wurtzite Ga₀.₆₇Sc₀.₃₃N(0001) sandwiched between short-circuited Zr-terminated ZrB₂(0001) electrodes, 8 cation planes thick, ordered alloy with zigzag chains of the rarer cation, AlB2-type ZrB2 strained to fit the film, single domain, at the interface that the polarization points toward by r2SCAN+rVV10 (remark: not checked against measurements; an interface reacted; the film reconstructed here) → number of contacts per unit area between film N and electrode Zr atoms 31.7 per nm², length of the shortest contact between nitrogen in the film and zirconium in the electrode 2.25 angstrom, average N(film)–Zr(electrode) contact distance 2.32 angstrom, number of contacts per unit area between film Ga and electrode Zr atoms 14.1 per nm², length of the shortest contact between gallium in the film and zirconium in the electrode 2.87 angstrom, average Ga(film)–Zr(electrode) contact distance 3.33 angstrom